Calculated properties

Q: What does LDA give for a sheet of rhombohedral chromic bromide (N = 2 layers)?
A: The ionization energy is 6.37 eV.

Q: What does PBE+D3(BJ) give for a neutral Mo vacancy in WMoS2Se2 (P-6m2) (24-atom cell)?
A: The mean radial displacement of the defect's first coordination shell (positive outward) is 0.015 angstrom and the largest displacement magnitude among host-lattice atoms is 0.046 angstrom.

Task: estimate the r2SCAN result for a V_Zr^0 center in Sr2ZrTiO6 (#87) (40-atom cell, chemical potentials of the pure elements).
Answer: E_f 16.61 eV

Q: What does vdW-DF-cx give for FeCo2NiPd4 (Pm) (remark: doubtful: it includes the strain energy of another functional's geometry)?
A: The enthalpy of mixing ΔH_mix from the Pm end members FeCo2Ni5 and FeCo2Pd5 is 42.94 meV/atom.